DFT results

1. Ag5Ga in C2/m: r2SCAN g(E<sub>F</sub>) 0.27 per eV per atom
2. SnZn<sub>3</sub>Pd<sub>4</sub>Ba<sub>2</sub> in P-4m2, #115: r2SCAN g(E<sub>F</sub>) 0.50 per eV per atom
3. Co<sub>2</sub>V<sub>4</sub>Si<sub>5</sub> in Ibam, #72: r2SCAN g(E<sub>F</sub>) 0.44 per eV per atom
4. GaNi<sub>2</sub>La<sub>2</sub> in Immm, #71: r2SCAN g(E<sub>F</sub>) 0.70 per eV per atom
5. NiPd2Sn6 in P21/c: r2SCAN g(E<sub>F</sub>) 0.37 per eV per atom
6. Ta<sub>2</sub>Se<sub>3</sub> in C2/m, #12: r2SCAN g(E<sub>F</sub>) 0.33 per eV per atom
7. Pt<sub>2</sub>ZrSc<sub>2</sub> in P4/mbm, #127: r2SCAN g(E<sub>F</sub>) 0.88 per eV per atom
8. AlAg<sub>2</sub>Sc in Fm-3m, #225: r2SCAN g(E<sub>F</sub>) 0.37 per eV per atom
9. Fe<sub>3</sub>Mn<sub>3</sub>Ge<sub>2</sub> in P-6m2, #187: r2SCAN g(E<sub>F</sub>) 0.57 per eV per atom
10. Heusler SnTiCo<sub>2</sub>: r2SCAN g(E<sub>F</sub>) 0.21 per eV per atom
11. Ca<sub>12</sub>As<sub>5</sub>N<sub>2</sub> in C2/m, #12: r2SCAN+rVV10 g(E<sub>F</sub>) 0.31 per eV per atom
12. Cu<sub>6</sub>Pt<sub>5</sub> in P1, #1: r2SCAN g(E<sub>F</sub>) 0.58 per eV per atom